Calculated properties

Crystal & Case & Theory & Remark & log10(k_1/s⁻¹), forward step, T = 200 °C & log10(k_1/s⁻¹), forward step, T = 300 °C & log10(k_1/s⁻¹), forward step, T = 400 °C & log10 of the reverse rate constant in s⁻¹ at 300 °C, per site at unit coverages \\
\hline
the reaction Rh(hfac)(CO)* → Rh(CO)* + hfac* on Rh(100) & hfac: hexafluoroacetylacetonate & harmonic transition-state theory on optB88-vdW//rev-vdW-DF2 & the same calculation in rev-vdW-DF2 missed its lab check on barriers & 0.4 & 2.5 & 4.0 & 5.5 \\
CHCHCCHCO(a) → CHCHCCH(a) + CO(a) on the iridium (100) surface & - & harmonic transition-state theory on rev-vdW-DF2 & this method missed its lab check on barriers & 9.8 & 10.4 & 10.8 & 0.7 \\